Simulation summary

We ran HSE06@PBE on ordered Ga<sub>0.5</sub>Al<sub>0.5</sub>N (P3m1, No. 156) (-1% uniaxial strain along [0001]) and found that its computed band-gap energy is 4.20 eV.

When t-ZrO<sub>2</sub> is calculated with HSE06@PBE, the computed band-gap energy is 6.10 eV. In experiments on it, the band gap is 5.8 eV (tetragonal).

We ran GW (G0W0 from PBE) on GaP (R-3m, No. 166) and found that its computed band-gap energy is 1.28 eV. Experimentally, GaP (phase not stated) has a band gap of 2.2 eV (probably indirect, optical absorption).

When Pb<sub>2</sub>SnTiO<sub>6</sub> (Amm2, No. 38) is calculated with revTPSS, the computed band-gap energy is 2.07 eV.

We ran PBE+D3(BJ) on Na2Sb2TeSe3 (Pm) (-2% biaxial strain in the (001) plane) and found that its computed band-gap energy is 0.91 eV.

When PbNdZnTaO6 (F-43m) (at 10 GPa) is calculated with DFT-PBE, the computed band-gap energy is 0.00 eV.

We ran HSE06@PBE on MoSTe (R3m) (-2.4% biaxial strain in the (0001) plane) and found that its computed band-gap energy is 0.99 eV.

We ran DFT-PBEsol on CdMg3STe3 (Pmm2) and found that its computed band-gap energy is 1.24 eV.

When hexagonal Na<sub>3</sub>Sb (+0.75% biaxial strain in the (0001) plane) is calculated with PBE+D3(BJ), the computed band-gap energy is 0.54 eV. As measured, Na3Sb (hexagonal, P63/mmc) has a band gap of 1.1 eV (n-type photocathode).

When YSc2N3 (P-3m1) (-2.4% biaxial strain in the (0001) plane, other dimensions held) is calculated with SCAN, the computed band-gap energy is 0.27 eV.

When GeSc2SeTe3 (Imm2) (at 3 GPa) is calculated with HSE03, the computed band-gap energy is 0.52 eV.

When ordered ZnSn<sub>0.25</sub>Ge<sub>0.25</sub>Si<sub>0.5</sub>N<sub>2</sub> (P1, No. 1) (-3% uniaxial strain along [100]) is calculated with HSE06@PBE, the computed band-gap energy is 3.32 eV.

When ordered MgGe<sub>0.5</sub>Si<sub>0.5</sub>N<sub>2</sub> (I-4, No. 82) is calculated with HSE06@PBE, the computed band-gap energy is 4.81 eV.

When Pt<sub>4</sub>CuAl<sub>10</sub> (I4/mmm, No. 139) is calculated with DFT (LDA), the computed band-gap energy is 0.00 eV.

We ran SCAN on ordered W<sub>0.5</sub>Mo<sub>0.5</sub>Te<sub>2</sub> (P-6m2, No. 187) (+3% biaxial strain in the (0001) plane, other dimensions held) and found that its computed band-gap energy is 0.70 eV.

When Sr<sub>2</sub>MnO<sub>4</sub> (I4/mmm, No. 139) (at 6 GPa) is calculated with r2SCAN+rVV10, the computed band-gap energy is 0.18 eV.

We ran PBEsol+D3(BJ) on AgCuCl2 (R3m) (at 1.5 GPa) and found that its computed band-gap energy is 0.25 eV.

We ran PBE0@PBE on ordered InGa<sub>0.5</sub>Al<sub>0.5</sub>S<sub>3</sub> (P-6m2, No. 187) (at 2 GPa) and found that its computed band-gap energy is 2.16 eV.

When Ta<sub>2</sub>ZrCN<sub>2</sub> (Pm, No. 6) is calculated with DFT (LDA), the computed band-gap energy is 0.00 eV.

We ran AM05+SOC on SnGe4Si (P3m1) (-0.75% biaxial strain in the (11-20) plane) and found that its computed band-gap energy is 0.00 eV.

When ordered YIn<sub>0.5</sub>Ga<sub>0.5</sub>O<sub>3</sub> (P-6m2, No. 187) (at 6 GPa) is calculated with DFT-PBEsol, the computed band-gap energy is 2.47 eV.

We ran DFT-PBE on Cd2Hg2S3Se (P3m1) and found that its computed band-gap energy is 0.00 eV.

When Au<sub>4</sub>In<sub>3</sub>Sn (Pmm2, No. 25) is calculated with revTPSS, the computed band-gap energy is 0.00 eV.

We ran DFT-PBE on PtNi3GeSi3 (Pm) (+2% biaxial strain in the (001) plane) and found that its computed band-gap energy is 0.00 eV.